Computed values

DFT-HSE06 predicts that Sb_S (site 1 of 2) in a sheet of I2S2Ti (1 in every 12 substituted) (remark: doubtful) has an electron affinity of 4.78 eV.
In experiments on Al2O3 (phase not stated), the electron affinity is 1.35 eV. EV93 gives the (10-10) surface of Al2O3 in P63/mmc (10.5 Å film) an electron affinity of 2.83 eV.
r2SCAN+D3(BJ)-ATM gives a hexagonal Mo3RbSe3(0001) slab in P63/m (film 4.5 angstroms in thickness) an electron affinity of 4.17 eV.
DFT-PBEsol predicts that a (110)-cut slab of C2Mg (roughly 14 angstroms thick) has an electron affinity of 4.20 eV.
vdW-DF-cx predicts that a triclinic Ag2F8PdSn(110) slab in P-1 (film 7.5 angstroms in thickness) has an electron affinity of 5.61 eV.
HISS gives the (100) surface of Cd5OS4 in I-4m2 (8.1 Å film) (remark: doubtful: the cells may differ in a second way, such as a distortion that only some of them made, so their differences needn't come from the stated change) an electron affinity of 4.07 eV.
DFT-r2SCAN predicts that the (100) surface of SrLa2S2F4 in I4/mmm (6.0 Å film) has an electron affinity of 2.58 eV.
HSEsol gives a tetragonal AsO4Pd(110) slab in I41md (film 9.2 angstroms in thickness) (remark: doubtful) an electron affinity of 7.81 eV.
WC gives an orthorhombic Cl3IPdRb2(110) slab in Amm2 (film 10.3 angstroms in thickness) an electron affinity of 3.92 eV.
HSEsol gives a wurtz-stannite CdGeLi2S4(010) slab (film 13.6 angstroms in thickness) an electron affinity of 3.22 eV.
Experiment gives Lu2O3 (Ia-3) an electron affinity of 2 eV. DFT-PBEsol gives a B-type Lu2O3(100) slab (film 17.9 angstroms in thickness) an electron affinity of 1.89 eV.
DFT-PBEsol gives S_Ga^{0} (next to 1 Ga, 2 S and 1 Se) in a sheet of ordered GaSe0.5S0.5 (simulation box of 32 atoms) (remark: doubtful) an electron affinity of 5.24 eV.
DFT-PBEsol gives a triclinic GeSc2Te4(001) slab in P-1 (film 19.2 angstroms in thickness) an electron affinity of 4.68 eV.
r2SCAN+D4 gives the (100) surface of NaAuO2 in Cmcm (9.0 Å film) an electron affinity of 3.81 eV.
r2SCAN+D3(BJ)-ATM gives the (101) surface of Zr2N2O in I4/mmm (11.3 Å film) an electron affinity of 2.66 eV.
AM05 predicts that a tetragonal ordered In0.2Al0.8P(100) slab in I-4 (film 17.5 angstroms in thickness) has an electron affinity of 4.16 eV.
DFT-r2SCAN predicts that a monoclinic Cd2SeTe2Zn(010) slab in Cm (film 6.6 angstroms in thickness) has an electron affinity of 3.65 eV.
DFT-r2SCAN predicts that an orthorhombic N2OTaY(010) slab in Pmc21 (film 10.9 angstroms in thickness) has an electron affinity of 2.77 eV.
rSCAN predicts that a sheet of PbSnTe2 in Amm2 (2 layers) (remark: doubtful) has an electron affinity of 3.24 eV.
HSEsol predicts that an orthorhombic CuHgIS(100) slab in Pna21 (film 10.6 angstroms in thickness) has an electron affinity of 3.83 eV.
DFT-HSE06 gives a monoclinic CdLiRbS2(010) slab in C2/m (film 8.4 angstroms in thickness) an electron affinity of 2.35 eV.
DFT-HSE06 predicts that a hexagonal BaNiO3(11-20) slab in P63mc (film 11.2 angstroms in thickness) has an electron affinity of 3.73 eV.
DFT-HSE06 predicts that a monoclinic CaCuScSe3(010) slab in P21/m (film 7.7 angstroms in thickness) has an electron affinity of 3.23 eV.
r2SCAN+D3(BJ) gives a hexagonal Ba2CuLiP2(11-20) slab in P-6m2 (film 8.6 angstroms in thickness) an electron affinity of 1.80 eV.
DFT-HSE06 predicts that a rhombohedral ordered Mg0.2Hg0.6Zn0.2Te(11-20) slab in R3m (film 9.1 angstroms in thickness) has an electron affinity of 3.85 eV.
As measured, Fe2O3 (α, R-3c) has an electron affinity of 4.5 eV. DFT-HSE06 predicts that the (100) surface of Rh2O3(II)-type Fe2O3 in Pbcn (3.4 Å film) (remark: doubtful) has an electron affinity of 4.87 eV.
Experimentally, OSr (Fm-3m) has an electron affinity of 1 eV. DFT-r2SCAN predicts that a hexagonal OSr(10-11) slab in P63/mmc (film 6.0 angstroms in thickness) has an electron affinity of 2.56 eV.
r2SCAN+D3(BJ) predicts that a monoclinic BiNa3O4(010) slab in P2/c (film 13.4 angstroms in thickness) has an electron affinity of 3.53 eV.
HSEsol gives the (010) surface of MnBiSe2Br in Pnma (8.0 Å film) (remark: not the ground state) an electron affinity of 3.81 eV.
DFT-PBEsol predicts that an orthorhombic KRbS(100) slab in Pnma (film 12.2 angstroms in thickness) has an electron affinity of 0.91 eV.
DFT-HSE06 predicts that the (11-20) surface of MgZnS2 in P3m1 (5.8 Å film) has an electron affinity of 2.80 eV.
DFT-HSE06 predicts that a monoclinic Cu2HfSe2Te(110) slab in C2/m (film 7.7 angstroms in thickness) has an electron affinity of 3.90 eV.